## trigonal InGa2B3N3P3 (P31m, No. 157)
PBE results
bulk modulus B0: 146 GPa

## rhombohedral In3Ga2P4As (R3m, No. 160)
PET-OMat-S (machine-learned potential) results
bulk modulus B0: 61 GPa

## rhombohedral Li2TaNbO6 (R3, No. 146)
LDA results
bulk modulus B0: 134 GPa

## monoclinic KNa3Ag8S6 (Cm, No. 8)
PET-OMAD-S (machine-learned potential) results
bulk modulus B0: 40 GPa

## cubic Si3Ge5 (P-43m, No. 215)
Tersoff (force field) results
bulk modulus B0: 84 GPa

## hexagonal TaNbN2 (P-6m2, No. 187)
SevenNet-0 (machine-learned potential) results
bulk modulus B0: 327 GPa

## hexagonal ScV2N2Br (P-6m2, No. 187)
PBE results
bulk modulus B0: 147 GPa

## tetragonal TiHfCN (P4/mmm, No. 123)
PET-MAD-S 1.6 (machine-learned potential) results
bulk modulus B0: 228 GPa